tetragonal CaPd8Pt4 (space group I4/mmm) was studied in r2SCAN, where its reflectivity for light of wavelength 450 nm equals 60 %, its reflectivity for light of wavelength 550 nm equals 63 %, its reflectivity for light of wavelength 633 nm equals 67 % and its reflectivity for light of wavelength 650 nm equals 68 %.
Bi5Se5S2 (space group C2/m) was studied in r2SCAN+rVV10, where its reflectivity for light of wavelength 450 nm equals 55 %, its reflectivity for light of wavelength 550 nm equals 49 %, its reflectivity for light of wavelength 633 nm equals 46 % and its reflectivity for light of wavelength 650 nm equals 45 %.
orthorhombic YMg5Ag2 (space group Immm) was studied in r2SCAN, where its reflectivity for light of wavelength 450 nm equals 67 %, its reflectivity for light of wavelength 550 nm equals 69 %, its reflectivity for light of wavelength 633 nm equals 69 % and its reflectivity for light of wavelength 650 nm equals 69 %.
tetragonal Mg3Rh4Ge (space group P4/mmm) was studied in r2SCAN, where its reflectivity for light of wavelength 450 nm equals 50 %, its reflectivity for light of wavelength 550 nm equals 55 %, its reflectivity for light of wavelength 633 nm equals 56 % and its reflectivity for light of wavelength 650 nm equals 56 %.
ZrMnPt6 (space group P4/mmm) was studied in r2SCAN, where its reflectivity for light of wavelength 450 nm equals 62 %, its reflectivity for light of wavelength 550 nm equals 61 %, its reflectivity for light of wavelength 633 nm equals 58 % and its reflectivity for light of wavelength 650 nm equals 58 %.
Within r2SCAN, tetragonal PdPt4Au4 (space group I4/mmm) is found to have a reflectivity for light of wavelength 450 nm of 59 %, a reflectivity for light of wavelength 550 nm of 65 %, a reflectivity for light of wavelength 633 nm of 68 % and a reflectivity for light of wavelength 650 nm of 69 %.
Within r2SCAN, tetragonal VRu5Ga4 (space group P4/mmm) is found to have a reflectivity for light of wavelength 450 nm of 53 %, a reflectivity for light of wavelength 550 nm of 50 %, a reflectivity for light of wavelength 633 nm of 49 % and a reflectivity for light of wavelength 650 nm of 50 %.
hexagonal HfMoP (space group P-62m) was studied in r2SCAN, where its reflectivity for light of wavelength 450 nm equals 52 %, its reflectivity for light of wavelength 550 nm equals 52 %, its reflectivity for light of wavelength 633 nm equals 49 % and its reflectivity for light of wavelength 650 nm equals 49 %.
orthorhombic Sc2Au (space group Pnma) was studied in r2SCAN, where its reflectivity for light of wavelength 450 nm equals 45 %, its reflectivity for light of wavelength 550 nm equals 44 %, its reflectivity for light of wavelength 633 nm equals 52 % and its reflectivity for light of wavelength 650 nm equals 53 %.
tetragonal Rh2MnAl (space group P4/mmm) was studied in r2SCAN, where its reflectivity for light of wavelength 450 nm equals 44 %, its reflectivity for light of wavelength 550 nm equals 48 %, its reflectivity for light of wavelength 633 nm equals 51 % and its reflectivity for light of wavelength 650 nm equals 52 %.
Within r2SCAN, MoIrZn2 (space group P4mm) is found to have a reflectivity for light of wavelength 450 nm of 55 %, a reflectivity for light of wavelength 550 nm of 55 %, a reflectivity for light of wavelength 633 nm of 54 % and a reflectivity for light of wavelength 650 nm of 54 %.
tetragonal Mg3AgAu2 (space group P4/mmm) was studied in r2SCAN, where its reflectivity for light of wavelength 450 nm equals 86 %, its reflectivity for light of wavelength 550 nm equals 86 %, its reflectivity for light of wavelength 633 nm equals 84 % and its reflectivity for light of wavelength 650 nm equals 83 %.